DFT results

PBEsol gives the zinc indium gallium telluride ZnInGaTe4 (C2) (remark: doubtful: it relaxed to a cell whose proportions differ from the given one's by over 8%) a hole mass (harmonic mean over directions) of 0.179 m_e, a shear modulus (Hill average) of 18.72 GPa, a Young's modulus (Hill average) of 47.15 GPa, an elastic constant C11 of 50.67 GPa and an elastic constant C12 of 29.41 GPa.